Calculated properties

## Al atom on the Si site of a Si dangling bond backed by three N, near the interface of Si3N4 on the polar faces of Al0.25Ga0.75N, interface 2 between Al0.25Ga0.75N (N face, (000-1)) and amorphous Si3N4, 1.0 Å into the Si3N4
HISS results
remark: one site in one model; shallow levels aren't counted
charge state with the lowest formation energy at every Fermi level in the Al0.25Ga0.75N gap: 0.00 e

## missing oxygen atom with 2 added fluorine atoms near the Al0.25Ga0.75N(0001)/Al2O3 interface, interface 1 between Al0.25Ga0.75N (Ga face, (0001)) and amorphous Al2O3, 0.8 Å into the Al2O3
HSE results
remark: one site in one model; shallow levels aren't counted
charge state with the lowest formation energy at every Fermi level in the Al0.25Ga0.75N gap: 0.00 e